First-principles data

[DD-PBE0 on HSE06 geometries] β-silicon nitride [P6_3/m], point defect Ta(i), charge +3, spin 1, about S6 symmetry, nucleus: N with 3 Si at 1.72 to 1.75 Å, 3.25 Å from the atom with the most spin, mean of 6 alike: isotropic part of the nitrogen-14 hyperfine tensor = 0.88 MHz, ¹⁴N anisotropic hyperfine constant b (A∥ = a + 2b) = 0.44 MHz, e²Qq/h (¹⁴N) = -2.07 MHz, net spin within the atom's Voronoi cell = 0.017 electrons